DFT results

formula, system, theory, remark, "EB(F 1s) (adsorbate-free surface E_vac = 0, calibrated to one experimental line) [eV]"
AlN(0001) slab with three F adatoms per four first-layer Al atoms, "surface F atom (bonded to Al, and to Zn of the adsorbate; 0.1 Å below the adsorbate-free surface's top heavy atom; one of 3 alike) beside reacted ZnEt2 (split into C2H5Zn (on F) and C2H5 (on Al)), at a coverage of 1.00/nm²", r2SCAN ΔSCF on r2SCAN+rVV10 geometries, "its lab check passed, but had no case like this; the slab has an unscreened polarization field; the slab's own field lowers the top's lines by roughly 0.55 eV against the substrate's; other products may be lower", 691.42
hydroxylated monoclinic HfO₂ (001) facet with 7.6 μ-OH groups per nm², "F atom (in C5HF6O2; bonded to C; one of 6 alike) of reacted hexafluoroacetylacetone (enol) (split into C5HF6O2 (on Hf) and H (on O)), at a coverage of 0.95/nm²", PBEsol ΔSCF on r2SCAN+rVV10 geometries, "its lab check passed, but had no case like this; other products may be lower", 693.16